DFT results

AlIn$_{4}$PAs$_{4}$ [I$\bar{4}$m2] by r²SCAN -> calculated band gap 0.7 eV
Ta$_{3}$HfC$_{2}$As$_{2}$ [P3m1] by PBEsol -> lowest optical phonon at the zone centre (negative if imaginary) 85.37 cm⁻¹, resistivity from phonons at 300 K (in the basal plane) 18.62 μΩ cm, resistivity from phonons at 300 K (along c) 16.85 μΩ cm, electron-phonon coupling constant λ 0.324, electrons' mean free path at 300 K 10.54 nm
MnGe$_{2}$I$_{6}$ [C2/m] by r2SCAN+rVV10 (remark: without LO-TO splitting) -> top optical phonon 179 cm-1
Pt5Zn [C2/m] by r²SCAN -> lattice constant a 12.12 Å, lattice constant b 2.773 Å, lattice constant c 5.507 Å, density 19.23 g/cm³, mean distance to the nearest neighbour 2.707 Å, β of the conventional cell 103.9 °
Mo3S4Se2 [P3m1] by rVV10 -> volume 19 Å³/atom
AlRe$_{6}$Ge [Pm$\bar{3}$] by r²SCAN -> density of states within about 0.2 eV of the Fermi level 0.764 states/eV per atom
Ni$_{4}$W [R$\bar{3}$m] by PBEsol -> elastic Debye temperature 283.9 K
NbLi$_{3}$Te$_{4}$ [P$\bar{4}$3m] by PBEsol -> volume 35 Å³/atom
Pd$_{3}$Mo [Pmmn] by HSE06 -> bulk modulus 232 GPa
Sr$_{3}$PBr$_{3}$ [Pm$\bar{3}$m] by PBEsol+D3(BJ)-ATM -> volume 32 Å³/atom
HgNi$_{2}$Sc$_{3}$ [P4/mmm] by BLYP -> density of states within about 0.2 eV of the Fermi level 0.745 states/eV per atom
Rb3WO3F3 [R3], +4.5% shear strain between [1-100] and [11-20] by r²SCAN (remark: without LO-TO splitting) -> top optical phonon 919 cm-1
AlNi$_{2}$Pt [I$\bar{4}$m2] by AM05 -> volume 12 Å³/atom
CrC$_{2}$ [P6/mmm] by OFR2 (remark: not the ground state) -> net moment 0.7 μB/atom
Ga$_{2}$Fe$_{2}$S$_{5}$ [P$\bar{3}$m1], +2.4% strain applied along the [11$\bar{2}$0] axis by optB86b-vdW (remark: not the ground state) -> calculated band gap 0.0 eV
AuFrS [Cmcm] by r2SCAN+D3(BJ) -> highest zone-centre vibration of the computed cell 336.1 cm⁻¹
CdAgCa$_{2}$ [P4/mmm], at the lattice parameters of Ca$_{2}$AgIn by PBEsol -> density of states within about 0.2 eV of the Fermi level 0.777 states/eV per atom, mean Fermi velocity 5.188 10⁵ m/s, Drude plasma energy (mean over directions) 5.972 eV, Drude plasma energy (in the basal plane) 6.031 eV, Drude plasma energy (along c) 5.851 eV, resistivity times mean free path, ρλ (mean over directions) 10.07 10⁻¹⁶ Ω m²
Rh$_{7}$Co [Fm$\bar{3}$m] by HSE06 (remark: not the ground state; without LO-TO splitting) -> top optical phonon 252 cm-1
Al$_{5}$NPAs$_{3}$ [Cm] by GFN1-xTB (tight binding) -> volume 19 Å³/atom
Sr2AuP [R3m] by optB88-vdW -> elastic constant C33 62.63 GPa, elastic constant C44 21.21 GPa, Poisson's ratio (Hill average) 0.298, longitudinal speed of sound in a polycrystal 3.424 km/s, transverse speed of sound in a polycrystal 1.838 km/s, elastic Debye temperature 194.1 K
SrAgSi [P63/mmc] by PET-MAD-S 1.6 (machine-learned potential) -> volume 25 Å³/atom
Sn$_{3}$Bi$_{2}$P$_{6}$ [R3m] by r²SCAN -> energy of formation 0.1 eV/atom
GaCoMnW [I4/mmm] by PBEsol -> transverse speed of sound in a polycrystal 2.756 km/s, elastic Debye temperature 398.6 K
Sr$_{2}$GeO$_{4}$ [I4/mmm], ε$_{biax}$ = +1% in the (001) plane by GLLB-SC -> calculated band gap 5.1 eV